Computed values

| crystal | symmetry | method | remark | result | experiment |
|---|---|---|---|---|---|
| La₂Ge | No. 139 | r²SCAN | - | shear modulus μ 28 GPa; Young's modulus 71 GPa | - |
| Cs₂LiCu₅Se₆ | No. 134 | r²SCAN, from the Fermi surface | - | average plasma frequency 2.05 eV | - |
| MgSn(PO₄)₂ | No. 12 | r²SCAN | - | net spin moment 0.00 μB per atom | - |
| (001) wurtzite-derived Mg₂SbN₃ surface | - | r²SCAN | may be polar | surface energy per unit area 1.68 J/m² | - |
| OsCu₅AgBe₃ | No. 99 | LDA | - | calculated density 9.96 g/cm^3; signed distance to the hull of all other phases (positive above) 88 meV atom⁻¹; density of states at the Fermi level 0.31 per eV per atom | - |
| Po₂Te₃ | No. 166 | PBEsol | - | phonon-limited resistivity along the most conductive direction at 300 K, including spin-orbit coupling 20.21 μΩ-cm; ratio of the largest to the smallest principal resistivity with spin-orbit coupling (SOC) 1.52; Ziman resistivity ρ_e-ph at T = 77 K with spin-orbit coupling (SOC) 5.17 μΩ-cm; temperature coefficient of the phonon-limited resistivity at 300 K with spin-orbit coupling 0.339 % per K; electron transport lifetime τ_tr at 300 K (Drude model, SOC included) 4.5 fs; ħω_p (PBEsol+SOC) 6.90 eV | - |
| CsKAs | No. 127 | r²SCAN+rVV10 | - | bulk modulus B_0 10 GPa | - |
| wurtzite cadmium sulfide | No. 186 | r²SCAN+rVV10 | - | a-axis lattice thermal conductivity at 300 K (r2SCAN, phonon BTE) 10.42 W/mK; component of the lattice thermal conductivity tensor along b at 300 K (DFT-r2SCAN, BTE) 10.42 W/mK; lattice contribution to the c-axis thermal conductivity at 300 K from Boltzmann transport theory at the r2SCAN level 11.28 W/mK; phonon mean free path at 50% cumulative lattice thermal conductivity at 300 K (BTE, r2SCAN) 89.6 nm; isotopically pure average lattice thermal conductivity at 300 K (r2SCAN, BTE) 11.14 W/mK; Γ_4ph/Γ_total of heat-carrying phonons at 300 K (r2SCAN, BTE) 38.4 % | thermal conductivity 14 W/(m K) (greenockite, in the basal plane), thermal conductivity 16 W/(m K) (greenockite, along c) |